Simulation summary

Within r²SCAN, Lu2PbO2 [I4/mmm, #139] is found to have a ρ of 10.10 g cm⁻³, an energy relative to competing phases of -24 meV/atom, a cohesive energy per atom of 6.17 eV atom⁻¹ and a total DOS at the Fermi energy of 0.21 per eV per atom.
Al2Zn2La [I4/mmm, #139] was studied in r²SCAN, where its ρ equals 5.44 g cm⁻³, its energy relative to competing phases equals -36 meV/atom, its cohesive energy per atom equals 3.32 eV atom⁻¹ and its total DOS at the Fermi energy equals 0.30 per eV per atom.
Within r²SCAN, C49 zirconium disilicide is found to have a ρ of 4.87 g cm⁻³, a cohesive energy per atom of 5.67 eV atom⁻¹ and a total DOS at the Fermi energy of 0.213 per eV per atom. Measurements on it find a density of 4.88 g/cm³ (orthorhombic, theoretical density).
Al18Ni9CoMn8 [C2/m, #12] was studied in r²SCAN, where its ρ equals 5.56 g cm⁻³, its energy relative to competing phases equals 23 meV/atom, its cohesive energy per atom equals 4.30 eV atom⁻¹ and its total DOS at the Fermi energy equals 0.46 per eV per atom.
V5Mg8O16 [P-1, #2] was studied in r²SCAN+U, where its ρ equals 3.98 g cm⁻³ and its energy relative to competing phases equals 62 meV/atom.
Ca11Pt4In9 [Cmmm] was studied in r²SCAN, where its ρ equals 6.08 g cm⁻³, its energy relative to competing phases equals 37 meV/atom, its cohesive energy per atom equals 3.52 eV atom⁻¹ and its total DOS at the Fermi energy equals 0.57 per eV per atom.
Within r²SCAN+U, Co3Ga4P6O24 [P-1, #2] is found to have a ρ of 4.28 g cm⁻³ and an energy relative to competing phases of 9 meV/atom.
Within r²SCAN+rVV10, GaMg2CuS4 [Pmn21, #31] is found to have a ρ of 3.16 g cm⁻³, an energy relative to competing phases of 50 meV/atom and a cohesive energy per atom of 4.03 eV atom⁻¹.
Within r²SCAN, FeCu3Se4 [P-43m, #215] is found to have a ρ of 5.53 g cm⁻³, an energy relative to competing phases of 3 meV/atom, a cohesive energy per atom of 3.60 eV atom⁻¹ and a total DOS at the Fermi energy of 0.38 per eV per atom.
ordered Mg0.75Cd0.25Se [P-43m, #215] was studied in r²SCAN, where its ρ equals 3.87 g cm⁻³, its energy relative to competing phases equals 5 meV/atom and its cohesive energy per atom equals 3.33 eV atom⁻¹.
Within r²SCAN+rVV10, AgErTe2 [P-421m, #113] is found to have a ρ of 7.71 g cm⁻³ and an energy relative to competing phases of 0 meV/atom. When it is measured, the density is 7.6 g/cm³ (tetragonal, AgGdTe2 type, single crystal, X-ray).
C3S2 [Cmce] was studied in r²SCAN+rVV10, where its ρ equals 1.63 g cm⁻³, its energy relative to competing phases equals 658 meV/atom and its cohesive energy per atom equals 5.19 eV atom⁻¹.